Simulation summary

Compound & Space group & Case & Functional & Remark & Result \\
\hline
amorphous Ga-Zn mixed oxide with a molar Ga-to-Zn ratio of 1:5 & - & Zn atom (bonded to 4 O at 1.94 to 2.13 Å) (the lower in coupling of 2 such), no defects, quench #3 & r2SCAN with semicore states & such values missed their lab check; a learned potential made the glass & ⁶⁷Zn NMR quadrupolar coupling parameter C_Q 28.5 MHz \\
4H-SiC & - & B-on-C substitution complexed with a missing Si atom, Si_h–C_k site pair, total magnetization 2 μ_B (q = -1) and 1 μ_B (q = -2) & HSE & the same atoms are lower as another defect & charge-state transition level (-1/-2) referenced to the VBM 2.36 eV; charge-state transition level (-1/-2) under the CBM 0.78 eV \\
cubic AlAs & #216 & relaxed [100] tensile loading at a fixed hydrostatic pressure of 8 GPa, with the pressurized crystal as the stress and strain reference & RPBE & - & true stress σ at a tensile strain of 15% 14.5 GPa; true stress σ at a tensile strain of 17.5% 17.3 GPa; true stress σ at a tensile strain of 20% 19.9 GPa \\
interstitial H near the interface of Hf$_{0.5}$Zr$_{0.5}$O$_2$/SiO$_2$ on Si(001) & - & d = 1.3 Å into a-SiO$_2$ from interface #1, Si(001) (upper face)/SiO$_2$, CN = 1 (to Si) for q = +1, CN = 1 (to Si) for q = -1 & HSE & one site in one model; its rebonding leaves an atom further out short of a bond; not converged with the cell's size; its depth differs with its charge; this method missed its lab check & spacing of the (q/q−1) and (q+1/q) charge transition levels, U_eff = ε(q/q−1) − ε(q+1/q), at q = 0 0.24 eV \\
α-Al$_2$O$_3$ & - & Ca-on-Al substitution complexed with a F-on-O substitution, charge +2, spin 1, about C1 symmetry, nucleus: Ca with 1 F at 2.10 Å and 5 O at 2.14 to 2.28 Å, part of the defect, 4.06 Å from the atom with the most spin & PBEsol on HSE06 geometries & the isotropic part lacks core polarization & a$_{iso}$ for calcium-43 -8.09 MHz; anisotropic ⁴³Ca hyperfine constant b (A∥ = a + 2b) 1.81 MHz \\
gas-phase Sc(N(CH$_3$)$_2$)3 + HCOOH → Sc(N(CH$_3$)$_2$)2(HCOO) + HN(CH$_3$)$_2$ & - & - & ωB97X-D3(BJ) & - & entropy of reaction at 298 K and 1 bar 0.6 J/(mol K); reaction zero-point energy change ΔE$_{ZPE}$ 3.8 kJ/mol \\
cubic Y2O3 & Ia-3 & Ca on Y's site next to Hf on Y's site, charge -1, spin 1/2, on the Y site with 6 O at a mean 2.28 Å and the Y site with 6 O at a mean 2.28 Å, about C1 symmetry, nucleus: O with 4 Y at 2.21 to 2.28 Å, 4.16 Å from the atom with the most spin & HSE & - & ¹⁷O isotropic hyperfine coupling constant -14.3 MHz; ¹⁷O dipolar hyperfine coupling T (A∥ = a$_{iso}$ + 2T) -3.24 MHz; ¹⁷O NQCC -0.86 MHz; asymmetry parameter η 0.85; Voronoi spin population of the atom 0.063 electrons; s-orbital spin population in the atom's PAW sphere 0.002 electrons \\
F⁻-mediated splitting of Hf(OH)$_3$-OHf(OH)$_3$ (HfO$_2$ model cluster) at its Hf–O bond under aqueous conditions & - & extra explicit waters: 6, etchant: 1 M, path: new group binds to the metal first & ωB97M-V/SMD//B3LYP-D4 & this method missed its lab check; includes the metal's uptake of water; the metal may hold too few waters; forms with a further bridge, which can be much lower, were left out & relative Gibbs energy of the pre-reactive complex (25 °C, separated reactants as zero) -125.1 kJ/mol; first transition-state free energy referenced to the reactants at infinite separation (hafnium–fluorine bond formation, 25 °C) -95.0 kJ/mol; Gibbs free energy of the intermediate (bond intact, new non-water ligand on the metal) relative to the separated reactants at 25 °C -152.2 kJ/mol; Gibbs energy of the Hf–O cleavage transition state (TS2) at 25 °C measured from the reactants at infinite separation -104.8 kJ/mol; G(product complex) − G(separated reactants) at 25 °C -140.2 kJ/mol \\
α-cristobalite SiO2(101) with 4.9 single silanols per nm² & - & reaction O-SiH(NMe2)2* + NH3 → O-Si(NH2)(NMe2)2* + H2 (co-reactant's ligand exchange; following O-H* + SiH(NMe2)3 → O-SiH(NMe2)2* + HNMe2; the grafted Si is bonded to one O of the surface), 1.63 nm² cell & HSE06-D3(BJ)//r2SCAN+rVV10 & - & post-reaction slab LUMO (vs. vacuum, any volatile product removed) -0.76 eV \\
individual ruthenium adatom on a two-monolayer pseudomorphic copper film on Pt(111) & - & - & GGA-PBEsol & the same calculation in r2SCAN+rVV10 missed its lab check on metal adatoms; the adatom is metastable, as it's lower once it enters or rearranges the surface; the adatom is partly embedded, or the surface buckles under it; functionals disagree on its spin; the added element's arrangement is assumed & E$_{ads}$ (vs. isolated atom, negative = bound) -4.987 eV \\
a free-standing (100) film of 6 cation layers cut from α-PbO2-type (Pbcn) TiO2 & - & indexed on a 4.5 × 5.5 × 4.9 Å cell, with 1 H2O taken up on each face per 27 Å² cell & one-shot HSE06 on r2SCAN+rVV10 orbitals and geometries & not checked against measurements; sensitive to the arrangement of H; the k-mesh can miss a band edge & E$_{vac}$ − E$_{VBM}$ averaged over both surfaces 8.09 eV \\
the aqueous cleavage of the Ga-P bond of Ga(OH)2(H2O)-PH2 (a cluster model of GaP) by H3PO4 & - & 6 further explicit waters, etchant at 1 mol/L, a path on which the metal first binds the new group & LC-ωPBE-D3(BJ)/SMD//B3LYP-D4 & this method missed its lab check; the change with temperature is unreliable; the metal has fewer neighbors than in many solids, so may react far more easily than its film; the metal may hold too few waters; ωB97M-V's barriers on metals are below measured ones & base-10 logarithm of the per-bond Eyring rate in s⁻¹ at 80 °C and an etchant concentration of 1 mol L⁻¹ 5.0; base-10 logarithm of the per-bond Eyring rate in s⁻¹ at 160 °C and an etchant concentration of 1 mol L⁻¹ 6.4 \\
m-HfO$_2$ & - & Mg-on-Hf substitution complexed with a W-on-Hf substitution, charge -1, spin 1/2, about C1 symmetry, nucleus: O with 1 W at 1.86 Å, 1 Hf at 2.09 Å and 1 Mg at 2.30 Å, 1.86 Å from the atom with the most spin & DD-PBE0 on HSE06 geometries & - & ¹⁷O isotropic hyperfine coupling constant 1.16 MHz; ¹⁷O dipolar hyperfine coupling T (A∥ = a$_{iso}$ + 2T) -6.17 MHz; ¹⁷O NQCC -2.62 MHz; Voronoi spin population of the atom 0.031 electrons \\
C & Fd-3m & S on C's site next to a vacancy of C, charge -1, spin 1/2, about D3d symmetry, nucleus: C with 4 C at 1.54 to 1.56 Å, 3.13 Å from the atom with the most spin, mean of 6 alike & HSE & - & ¹³C hyperfine tensor eigenvalue with the smallest absolute value 6.51 MHz; principal ¹³C hyperfine coupling constant of intermediate magnitude 6.73 MHz; ¹³C hyperfine principal value A$_{zz}$ (largest in magnitude) 12.8 MHz; core spin-polarisation contribution to the ¹³C Fermi contact term -1.45 MHz \\
InAs (F-43m) with Sn on 3.12% of the As sites (5.6×10²⁰ cm⁻³) & - & periodic array of neutral dopants, at the undoped r2SCAN+rVV10 lattice, no spin-orbit coupling & r²SCAN & not checked against measurements & dopant-induced VB edge shift (host-core reference) 0.191 eV; spectral weight P$_{Km}$(k) of the valence band edge state 81 %; Sn contribution to the valence band maximum 12 %; ΔE$_C$ on doping (host-core aligned) 0.096 eV; fraction of spectral weight preserved at the conduction band edge 97 %; Sn character at the bottom of the conduction band 1.1 % \\
ordered Hf$_{0.5}$Zr$_{0.5}$O$_2$ & #7 & Al-on-Zr substitution complexed with a Ti-on-Hf substitution, chemically ordered alloy, most stable configuration at every charge state & HSE & the pair may not be bound; the supercell may bias an open shell's anisotropy; not checked against measurements & lowest of the three principal elastic dipole components, charge -3, Fermi level pinned to the VBM (positive = lattice dilation) -2.1 eV; intermediate principal double-force moment of the defect (elastic dipole, positive = expansive), charge -3, Fermi level at the top of the valence band 2.4 eV; largest eigenvalue of the defect force-dipole tensor at charge -3, with the Fermi level at the valence band edge (positive when the defect expands the lattice) 11.4 eV \\
regular O atom (as a self-trapping site) near the interface of amorphous Al2O3 on amorphous InGa3Zn2O8 & - & layer: amorphous Al$_2$O$_3$, distance from interface 2: 1.9 Å, bonded atoms: 2 Al & TASK & one site in one model; one charge is only metastable; the glass itself may hold the carrier; the same calculation in HSE06 missed its lab check & (+2/+1) charge transition level above the VBM of amorphous InGa$_3$Zn$_2$O$_8$ -0.61 eV; (+1/0) charge transition level above the VBM of amorphous InGa$_3$Zn$_2$O$_8$ -0.14 eV \\
a single Zn adatom on Si(111), with one F on each top Si atom & - & - & GGA-PBEsol & the same calculation in r2SCAN+rVV10 missed its lab check on metal adatoms; an idealized termination & E$_{ads}$ (vs. isolated atom, negative = bound) -0.032 eV \\
amorphous In-Ga-Zn oxide (In:Ga:Zn = 1:4:1) & - & O atom (bonded to 1 In and 3 Ga; 3.73 Å from the defect) at an O vacancy (charge +2; the missing O was bonded to 3 In and 1 Ga; nearest metals In at 2.4 Å, In at 2.5 Å, In at 2.5 Å, Ga at 2.5 Å and Ga at 3.2 Å) & r²SCAN & not checked against measurements; a learned potential made the glass; includes a lasting rearrangement of the glass; without the cell's charged background, about 0.2 eV higher per unit of positive charge; with the core hole its sign may differ & initial-state O 1s core-level binding energy shift relative to the O average in the defect-free film 0.19 eV; O 1s binding energy shift without final-state effects, relative to the same atom in the absence of the defect -0.25 eV \\
monoclinic ZrO$_2$ & #14 & Ni-on-Zr substitution, N↑ − N↓ equivalent to 2 μB at q = 0 and 1 μB at q = -1 & DD-r2SCAN & the same atoms are lower as another defect & total mass-weighted distortion ΔQ (0/-1) 2.71 amu^½ Å; largest atomic displacement between the 0 and -1 charge states 0.19 Å \\
N2H4 adsorbed on Ir(211) precovered with 1.6 acac per nm² & - & 1.82 nm² cell, acac: acetylacetonate & optB88-vdW//rev-vdW-DF2 & the same calculation in rev-vdW-DF2 missed its lab check on clean surfaces; the layer rearranges into a higher form than its reference, and a lower one may exist; the layer has a lower arrangement that the search missed; the search may have missed a lower arrangement of the layer; the clean surface's cell may differ in width & weakening of adsorption relative to the clean surface (positive if weaker) -0.12 eV \\
amorphous Ga-Zn mixed oxide with a molar Ga-to-Zn ratio of 2:1 & - & O atom (bonded to 3 Ga at 1.82 to 1.97 Å), no defects, quench #8 & LAK on r2SCAN geometries & such values missed their lab check; a learned potential made the glass & electric quadrupole coupling constant C_Q of the O-17 nucleus 5.66 MHz \\
amorphous Ga2O3 & - & Ga atom (bonded to 4 O at 1.82 to 1.96 Å), defect-free, quenched sample 7 & r2SCAN with semicore states & such values missed their lab check; a learned potential made the glass; the sign means little, as η is near 1 & ⁷¹Ga quadrupole coupling C_Q (eQV_zz/h) -28.2 MHz \\
sheet of NbOI$_2$-type TaOBrI, Br side up and I side down & - & structure relaxed starting from a polar configuration & HSE06 on r2SCAN+rVV10 geometries & not checked against measurements; it has no polar well & voltage of the top-side vacuum with respect to the bottom-side vacuum -0.610 V \\